DFT results

| Crystal | Symmetry | Case | Theory | Result |
|---|---|---|---|---|
| PtS | P42/m | Al substituting for Pt (site 3 of 3), 1 in 16 | r2SCAN | lattice constant a 6.457 Å; unit cell dimension c 6.640 Å; average distance from the dopant site to its 4 nearest neighbors 2.435 Å; change in average atomic volume 0.587 % |
| Mo9NiSi6 | C2 | - | r2SCAN | lattice constant a 10.72 Å; b lattice parameter 9.540 Å; unit cell dimension c 4.898 Å |
| zinc-blende CdTe | No. 216 | Zr-on-Cd substitution (Zr_{Cd}), on 1 of 16 sublattice sites | r2SCAN | lattice constant a 6.576 Å; average distance from the dopant site to its 4 nearest neighbors 2.867 Å; change in average atomic volume 0.884 % |
| CoNi2InSb | No. 187 | - | PBEsol | lattice constant a 4.125 Å; unit cell dimension c 5.119 Å |